Simulation summary

Formula, Symmetry, Method, Static εr, measured
cesium orthoarsenate, Imm2, DFT-r2SCAN, 8.5, -
Na2CdSe2, P3m1, r2SCAN+rVV10, 11.0, -
lithium fluoroborate, C2221, DFT-r2SCAN, 2.9, -
NiSi3P4, P-43m, r2SCAN+rVV10, 20.5, -
SrSiTeO6, P312, DFT-r2SCAN, 8.7, -
NaScTi2O6, P21/m, DFT-HSE06, 106.6, -
niobium oxynitride, C2/m, DFT-r2SCAN, 55.0, -
Lu3Ge2F17, P-1, DFT-r2SCAN, 7.4, -
vanadyl arsenate, P4/n, DFT-r2SCAN, 13.7, -
LiCdInO3, C2/c, DFT-r2SCAN, 23.6, -
KCuAu2S2, P2/c, DFT-r2SCAN, 9.9, -
P3NSe3, R3, r2SCAN+rVV10, 10.7, -
AuSiP, P63mc, r2SCAN+rVV10, 12.9, -
indium gallium zinc oxide, R3m, r2SCAN+rVV10, 10.4, -
delafossite copper tantalum nitride, -, DFT-r2SCAN, 137.6, -
fergusonite YNbO4, C2/c, DFT-r2SCAN, 19.6, -
CsBi2ClF6, Cmcm, r2SCAN+rVV10, 24.4, -
Mg7H12F2, Cm, DFT-HSE06, 4.7, -
rucklidgeite (PbBi2Te4), R-3m, r2SCAN+rVV10, 88.8, -
Cs3Pb2F7, Cmc21, DFT-r2SCAN, 12.0, -
BaGeTeO6, P312, DFT-r2SCAN, 9.7, -
NbO2(ClO2), P21, r2SCAN+D4, 35.0, -
Na2ZrTeO6, R-3, DFT-r2SCAN, 26.2, -
beta-gallium(II) selenide, P63/mmc, r2SCAN+rVV10, 8.9, "static permittivity 6.18 (hexagonal, along c)"
BaGeP2Se6, P21, r2SCAN+rVV10, 12.0, -
RbScCl2F2, P4/mmm, DFT-r2SCAN, 7.1, -
LiLuO2, I41/amd, DFT-r2SCAN, 22.9, -
K4Ba5W7O28, P-4, DFT-r2SCAN, 7.8, -
LiIr(SO4)2, C2/m, DFT-r2SCAN, 7.6, -
TlTaF6, R-3, DFT-r2SCAN, 12.9, -
Na2BaUOS4, Pm, DFT-r2SCAN, 24.1, -
Be(BF4)F, P21, r2SCAN+rVV10, 3.5, -